Simulation summary

Task: estimate the HSE06 result for HfGa2MgO6 (R3) (+3% uniaxial strain along [0001]).
Answer: average transverse strain -0.618 %

Q: What does HSE06 give for NbAlSr2O6 (P4/mmm) (+1% uniaxial strain along [001])?
A: The average transverse strain is -0.225 %.

Task: estimate the HSE06 result for Al4GaN2P3 (I-4m2) (+0.5% uniaxial strain along [001]).
Answer: average transverse strain -0.159 %

Task: estimate the r2SCAN result for AuV8 (I4/mmm) (+2% uniaxial strain along [001]).
Answer: average transverse strain -0.656 %

Q: What does r2SCAN give for MgInSnSb (P4mm) (-1.5% uniaxial strain along [001])?
A: The average transverse strain is 0.472 %.

Q: What does HSE06 give for AlB4N5 (I-4) (+3% uniaxial strain along [001])?
A: The average transverse strain is -0.676 %.

Task: estimate the r2SCAN result for Al2Ga4PSb5 (P3m1) (+0.75% uniaxial strain along [1-100]).
Answer: average transverse strain -0.152 %

Task: estimate the r2SCAN result for Sc3Ti5N8 (R-3m) (+1% uniaxial strain along [1-100]).
Answer: average transverse strain -0.207 %

Q: What does r2SCAN give for Ni4Pt3Ge4 (P3m1) (+0.8% uniaxial strain along [0001])?
A: The average transverse strain is -0.246 %.

Q: What does r2SCAN+D3(BJ) give for 2H-NbSe2 (+1% uniaxial strain along [11-20])?
A: The average transverse strain is -0.254 %.

Q: What does r2SCAN give for YSi2 (P6/mmm) (-2% uniaxial strain along [0001])?
A: The average transverse strain is 0.442 %.

Task: estimate the r2SCAN result for ZrPbO3 (R-3) (+1.5% uniaxial strain along [0001]).
Answer: average transverse strain -0.126 %

Task: estimate the r2SCAN result for ScInN2 (P3m1) (-3.6% uniaxial strain along [0001]).
Answer: average transverse strain 1.180 %

Task: estimate the r2SCAN result for CsPtF6 (R-3m) (-1% uniaxial strain along [1-100]).
Answer: average transverse strain 0.276 %

Q: What does r2SCAN give for LuCu2O4 (I41/a) (-1% uniaxial strain along [001])?
A: The average transverse strain is 0.334 %.

Task: estimate the r2SCAN result for Pd12AuSn3 (P4/mmm) (+1% uniaxial strain along [001]).
Answer: average transverse strain -0.415 %

Task: estimate the PBEsol result for Eu2O2Se (P-3m1) (+4.5% uniaxial strain along [11-20]).
Answer: average transverse strain -1.427 %

Q: What does r2SCAN give for TiVO4 (I41md) (-1% uniaxial strain along [100]) (remark: doubtful: the reference from which the result counts may be unsound)?
A: The average transverse strain is 0.280 %.

Task: estimate the HSE06 result for Zr3GeO8 (I-42m) (+0.8% uniaxial strain along [001]).
Answer: average transverse strain -0.154 %

Q: What does r2SCAN give for Y3Au2Ag3 (P-62m) (+3% uniaxial strain along [11-20])?
A: The average transverse strain is -0.997 %.

Task: estimate the HSE06 result for AgK5O2Se (P4/mmm) (+1% uniaxial strain along [001]).
Answer: average transverse strain -0.294 %

Task: estimate the HSE06 result for chalcopyrite CdSiP2 (-1.6% uniaxial strain along [110]).
Answer: average transverse strain 0.470 %

Q: What does HSE06 give for ordered PbS0.25Te0.75 (P4/mmm) (+2% uniaxial strain along [001])?
A: The average transverse strain is -0.113 %.

Task: estimate the r2SCAN+D3(BJ) result for C14H14N4O6 (P-1) (-1.5% uniaxial strain along [100]).
Answer: average transverse strain 0.374 %

Task: estimate the r2SCAN result for TaPt2Ni (I4/mmm) (+2% uniaxial strain along [001]).
Answer: average transverse strain -0.689 %

Task: estimate the r2SCAN result for Zn3Au2Ni3 (P-4m2) (+1.5% uniaxial strain along [001]).
Answer: average transverse strain -0.581 %

Task: estimate the PBEsol result for In2CoFe4 (R-3m) (-1.5% uniaxial strain along [0001]).
Answer: average transverse strain 0.392 %

Task: estimate the r2SCAN result for tetragonal Pt2Si (+2% uniaxial strain along [110]).
Answer: average transverse strain -0.587 %

Q: What does r2SCAN give for Pb2CGe (R3m) (+0.75% uniaxial strain along [0001])?
A: The average transverse strain is -0.173 %.

Task: estimate the PBEsol result for ZnNi8 (I4/mmm) (+2% uniaxial strain along [110]).
Answer: average transverse strain -0.720 %

Task: estimate the HSE06 result for chalcopyrite SnZnAs2 (I-42d) (+1.6% uniaxial strain along [110]).
Answer: average transverse strain -0.381 %

Q: What does r2SCAN give for calcite-type InBO3 (-1% uniaxial strain along [1-100])?
A: The average transverse strain is 0.366 %.